DFT results

Calculations on a free-standing (111) film of 5 cation layers cut from cubic (Fm-3m) HfO2 (with 2 × (O replaced by 2 F) on each face per 44 Å² cell) with r²SCAN on r²SCAN+rVV10 geometries (remark: not checked against measurements) yield a parent-crystal ΔE vs. bulk monoclinic (P21/c) of 233.2 meV per cation.
With r²SCAN on HSE06 geometries, we obtain for Cr$_\text{Si}$ in zinc-blende Si$_{0.5}$Ge$_{0.5}$ (an ordered alloy, charge 0, spin 1, about Td symmetry, nucleus: Si with 4 Ge at 2.40 Å, 6.79 Å from the atom with the most spin, mean of 12 alike) (remark: may be spin-contaminated; the isotropic part lacks core polarization) an isotropic hyperfine constant a(²⁹Si) of -0.76 MHz and an axial spin-dipolar term b of the ²⁹Si A-tensor (A∥ = a$_{iso}$ + 2b) of 0.07 MHz.